Crystal & Case & Method & Remark & Result \\
\hline
Pt-segregated Mo(110)/TiN(001) coincidence interface & one solute atom per 0.84 nm², matched at 12:10 surface cells, rotated by 26.2°, TiN strained by -1.9% and -4.1% & RPBE & not checked against measurements; an idealized interface, with no sites tried inside the TiN & segregation energy from a substitutional site in bulk Mo (negative if bound) (most stable site) -1.14 eV \\
Sc solute at the Σ13 (510)/[001] symmetrical tilt grain boundary of bcc Mo & substituting for Mo 3.0 Å from the boundary plane, one solute atom per 0.76 nm² & r2SCAN meta-GGA & this method missed its lab check & segregation energy from a substitutional site in bulk Mo (negative if bound) 0.28 eV \\
In impurity at the coincidence interface of (110)-oriented Mo and (0001)-oriented Ru & one solute atom per 1.05 nm², matched at 15:16 surface cells, rotated by 24.7°, Ru strained by 3% and 0.9% & RPBE & not checked against measurements; an idealized interface, with no sites tried inside the Ru & segregation energy from a substitutional site in bulk Mo (negative if bound) (most stable site) -0.47 eV \\
Mg impurity at the coincidence interface of (110)-oriented Mo and (0001)-oriented Ti & one solute atom per 1.05 nm², matched at 15:14 surface cells, rotated by 0.4°, Ti strained by 1.4% and -0.6% & RPBE & not checked against measurements; an idealized interface, with no sites tried inside the Ti; the partner has distorted; a lower, rearranged form isn't counted & segregation energy from a substitutional site in bulk Mo (negative if bound) (most stable site) 0.05 eV \\
germanium at the coincidence-lattice interface of molybdenum (110) with the (0001) face of β-phase Si₃N₄ & one solute atom per 1.05 nm², matched at 15:2 surface cells, rotated by 19.5°, Si3N4 strained by 3.6% and 1.5% & DFT (PBEsol) & not checked against measurements; an idealized interface, with no sites tried inside the Si3N4 & segregation energy from a substitutional site in bulk Mo (negative if bound) (most stable site) -0.82 eV \\
Zr at the coincidence interface of Mo(110) with Si-terminated 3C-SiC(111) & substituting on the most open Mo site, one solute atom per 0.84 nm², matched at 6:5 surface cells, rotated by 19.5°, SiC strained by 2.3% and 0.2% & r2SCAN meta-GGA & not checked against measurements; an idealized interface, with no sites tried inside the SiC & segregation energy from a substitutional site in bulk Mo (negative if bound) -0.95 eV \\